DFT results

Sr<sub>4</sub>P<sub>2</sub>HBr (space group R-3m); DFT-PBEsol; volume per atom: 27.9 Å^3/atom